r2SCAN+rVV10 predicts that ZnEt2 adsorbed on hydroxylated monoclinic ZrO2(-111), with 2.3 terminal OH, 2.3 bridging OH and 2.3 H2O per nm² (molecularly adsorbed at 0.75 per nm²) has an E_def(surface) of 0.85 eV, an energy cost of distorting the adsorbate from its free geometry to its adsorbed geometry of 0.66 eV, an adsorbate-surface interaction energy E_int at the adsorbed geometry of -2.60 eV and an E_ads,nl (nonlocal dispersion part of the adsorption energy) of -0.57 eV.
PBE0-D3(BJ)//ωB97X-D3(BJ) gives the gas-phase ligand-exchange reaction MoO(CH₃)Cl₃ + Al(CH₃)₃ → MoO(CH₃)₂Cl₂ + Al(CH₃)₂Cl (remark: not checked against measurements) a H(products) − H(reactants) at 298 K of -69.3 kJ mol⁻¹.
RPBE//rev-vdW-DF2 predicts that Rh(CH₂CHCH₂)₃* on CH₂CHCH₂-precovered Rh(111), 1.9 CH₂CHCH₂ nm⁻² (surface cell area 1.57 nm²) (remark: the same calculation in rev-vdW-DF2 missed its lab check on clean surfaces; it may split as it lands) has a change in E_ads with respect to the pristine surface (positive = less strongly bound) of 0.61 eV.
HSE predicts that N on O's site next to interstitial Li in monoclinic HfO2 [P21/c] (charge -1, spin 1/2, on the O site with 4 Hf at a mean 2.20 Å, about C1 symmetry, nucleus: O with 1 Li at 2.03 Å and 4 Hf at 2.14 to 2.30 Å, 3.93 Å from the atom with the most spin) (remark: this charge is never the stable one) has an isotropic part of the ¹⁷O hyperfine tensor of -7.14 MHz, an anisotropic part b of the ¹⁷O hyperfine interaction (A∥ = a_iso + 2b) of -3.90 MHz, a C_Q(¹⁷O) of 1.05 MHz, an asymmetry of the EFG tensor of 0.50, a site spin magnetisation (Voronoi-cell integration) of 0.031 electrons and a site-projected net spin of s character (PAW sphere) of 0.001 electrons.
r2SCAN+rVV10 gives the etch step (*Ge)(*GeH)2Ge(OH) + H2O(g) + H2O(g) → (*Ge)(*GeH)Ge(OH)2 + *GeH2 + H2O(g) (H2O breaking the Ge-Ge chain bond, with a second H2O as the proton's relay) on Ge(110), with one H on each top Ge atom (1.36 nm² cell) (remark: this method missed its lab check on barriers; a lower path may exist) a reaction barrier measured from the adsorbed initial state of 2.33 eV, an E(TS) − E(separated reactants) of 1.44 eV and a reverse barrier from the adsorbed products of 0.90 eV.
LAK on r2SCAN geometries gives an O atom (neighbours Ga at 1.82 Å (which has 4 O), Ga at 1.89 Å (4 O), Ga at 2.23 Å (5 O); 3.09 Å from the defect) at an O vacancy holding one H (charge -1; as H on metal; the missing O was bonded to 1 In and 2 Zn; nearest metals Zn at 1.7 Å, Zn at 1.9 Å, In at 2.3 Å, Ga at 3.3 Å and Ga at 3.7 Å) in amorphous InGaZnO_x (In/Ga/Zn molar ratio 1/2/1) (remark: such values missed their lab check; a learned potential made the glass; metals trap two of the electrons, and in HSE06 such forms are almost never as stable as charge +1) a ¹⁷O QCC (C_Q) of 3.98 MHz and an asymmetry η_Q of the quadrupole coupling tensor of 0.72.
r2SCAN on HSE06 geometries gives the B-Cd pair (B_Ga–Cd_Ga) in wurtzite GaN (charge 0, spin 1/2, about C1 symmetry, nucleus: N with 1 B at 1.65 Å and 3 Ga at 2.00 to 2.01 Å, 2.51 Å from the atom with the most spin) (remark: in a test radical the isotropic part was over 25% off the all-electron value) an a_iso(¹⁴N) of 13.6 MHz and an axial part b of the ¹⁴N hyperfine interaction (A∥ = a_iso + 2b) of 4.49 MHz.
HSE predicts that Au incorporated on the Ga sublattice (Au_Ga) in zinc-blende GaP [F-43m, No. 216] (charge +1, spin 3/2, about Td symmetry, nucleus: Ga with 4 P at 2.35 to 2.37 Å, 3.85 Å from the atom with the most spin, mean of 12 alike) (remark: the ground state is unsure; the isotropic part lacks core polarization) has a principal value of A(⁶⁹Ga) closest to zero of -5.23 MHz, an intermediate-magnitude principal value of the ⁶⁹Ga hyperfine tensor of -10.6 MHz and a largest-magnitude principal value of the ⁶⁹Ga hyperfine tensor of -10.8 MHz.